When an O atom (bonded to 1 In, 1 Ga and 1 Zn at 1.88 to 2.10 Å) in amorphous In-Ga-Zn oxide (In:Ga:Zn = 1:1:2) (defect-free, quenched sample 1) is calculated with r²SCAN with semicore states (remark: such values missed their lab check; a learned potential made the glass), the C_Q(¹⁷O) is 3.04 MHz.
We ran HSE06 on r²SCAN geometries on an O atom (bonded to 1 In and 2 Ga at 1.83 to 2.12 Å) in non-crystalline In-Ga oxide of metal composition In:Ga = 1:5 (quenched structure 1, no defects) (remark: such values missed their lab check; a learned potential made the glass) and found that its C_Q(¹⁷O) is 5.72 MHz.
When an O atom (bonded to 2 In and 1 Ga at 1.80 to 2.15 Å) in non-crystalline In-Ga oxide of metal composition In:Ga = 3:1 (quenched structure 3, no defects) is calculated with HSE06 on r²SCAN geometries (remark: such values missed their lab check; a learned potential made the glass), the C_Q(¹⁷O) is 5.74 MHz.
We ran HSE06 on r²SCAN geometries on an O atom (bonded to 3 In and 1 Zn; 2.82 Å from the defect) at an O vacancy (charge 0; the missing O was bonded to 2 In, 1 Ga and 1 Zn; nearest metals Ga at 1.3 Å, In at 2.0 Å, In at 2.4 Å, Zn at 2.5 Å and In at 3.5 Å) in amorphous In-Ga-Zn-O (In:Ga:Zn = 4:1:1) (remark: such values missed their lab check; a learned potential made the glass) and found that its C_Q(¹⁷O) is -4.31 MHz.